First-principles data

r²SCAN+rVV10//rev-vdW-DF2 predicts that the reaction Ir(EtCp)(chd)* → Ir(cyclo[CH2CHCHCHCHCH])(EtCp)* + H* on Ir(111) (chd: 1,3-cyclohexadiene) (remark: this method puts whole depositions too far uphill) has an energy change of the surface reaction, each species adsorbed on its own of -2.94 eV.
r²SCAN+rVV10//rev-vdW-DF2 predicts that the surface reaction Si(CH3)(OH)_ads → CH3_ads + SiOH_ads over W(110) (remark: not checked against measurements) has an energy change of the surface reaction, each species adsorbed on its own of -0.74 eV.
rev-vdW-DF2//r²SCAN+rVV10 gives the reaction SiH2Cl* → SiH2* + Cl* (decomposition of an adsorbed fragment; the group's Cl moves to a surface Si atom that is three or more bonds from its site, and its Si atom bonds to a surface Ge atom that is two bonds from its site) at the two atoms of one dimer (Si-SiH2Cl and Si-Cl) on otherwise clean Si0.5Ge0.5(001)-(2×1) strained to the Si lattice constant (−2.0%) (surface supercell of 2.36 nm²) (remark: not checked against measurements; one random arrangement of the alloy; the reference surface relaxed to a lower form) a ΔEr to the product at the lowest-energy site found of -0.17 eV.
rev-vdW-DF2 gives the reaction CH3* → CH2* + H* on Mo(110) (remark: not checked against measurements) an energy change of the surface reaction, each species adsorbed on its own of -0.24 eV.